orthorhombic Ca2CuGe [#38]; PET-OMat-S (machine-learned potential) (remark: without LO-TO splitting); top zone-centre optical mode 224 1/cm
cubic NaS (sodium disulfide) [#225], external pressure of 6 GPa; PBEsol (remark: doubtful: it includes the strain energy of another functional's geometry); enthalpy with the P63/mmc phase taken as zero 573.2 meV per atom